crystal & theory & energy above the binaries [meV per atom] \\
\hline
16 um 3C-C with 4E15/cm3 doping & GGA-PBEsol & 0.0 \\
3C-BN (thickness 6 µm, doping 1e16 cm⁻³) & GGA-PBEsol & 0.0 \\
Ga3InAs3P under +1.2% strain & GGA-PBEsol & 28.9 \\
GaSb system under study & GGA-PBEsol & 0.0 \\